Calculated properties

HgZnCdSe3 [Cc], -1% uniaxial strain along [010] / DFT-HSE06 / average volume per atom 27 Å³/atom
monoclinic OsRuSe4 [No. 14] / PET-OMAD-S (machine-learned potential) / shear sound speed (polycrystalline) 3.208 km/s / ΘD (elastic) 408.9 K
RuB [P-6m2] / rev-vdW-DF2 / lowest zone-center optical phonon frequency (negative if imaginary) 534.7 cm^-1
monoclinic Ca2HfVN4 [No. 10] / r²SCAN+rVV10 (remark: doubtful: a missing or small moment may come from starting with too little spin, or none) / DOS near EF (about ±0.2 eV) 0.386 states/eV per atom
SnGe3Si2N8 [R3m] / DFT-PBEsol / total (electronic + ionic) dielectric constant 16
orthorhombic HfTi2SiO8 [No. 35] / DFT (LDA) / harmonic mean of the directional hole effective masses 2.151 mₑ
Ga3P2Sb [I-4m2], at 3 GPa / PET-MAD-S 1.6+D3(BJ) (machine-learned potential) / average volume per atom 22 Å³/atom
Sc2InGaO6 [P-3m1], at 3 GPa / DFT-r2SCAN / calculated minimum direct band gap 2.878 eV
tetragonal ordered Ba0.5Sr0.5Te [No. 123], at p = 2 GPa / DFT-HSE06 / calculated band gap 2.3 eV
triclinic Bi2Sb4O8S [No. 2] / DFT-PBEsol / electron effective mass m* 0.55 mₑ
K3In2Br5 [I4/mmm], +1.12% shear strain between [110] and [001] / DFT-HSE06 / calculated minimum direct band gap 2.517 eV / elastic strain energy 0.062 meV atom⁻¹ / σ_shear 0.047 GPa
orthorhombic TiSi3C4 [No. 25], +1% (001) biaxial strain, out-of-plane dimension fixed / GFN1-xTB (tight binding) / elastic strain energy 2.902 meV atom⁻¹ / average in-plane stress (σxx + σyy)/2 (tensile > 0) 4.021 GPa